Computed values

We ran transition-state theory on r2SCAN+rVV10 (no better than guessing on published processes) on the initial uptake of MoCl5 after the inhibitor (dimethylamino)trimethylsilane (100 Pa; a full layer wherever it stays) on Si(100)-(2×1) surface with two H per dimer (one on each atom) versus an amorphous SiO₂ surface with 4.1 OH sites per nm² (precursor at 10 Pa) (remark: this method missed its lab check on sticking probabilities; first steps on ideal surfaces, not a film's selectivity; one patch of a glass that a learned potential made; the slab has a lower form; this approach missed its lab check on selectivity) and found that its uptake-rate ratio of hydrogen-passivated silicon to SiO₂ at 250 °C (log10 scale) is 11.3.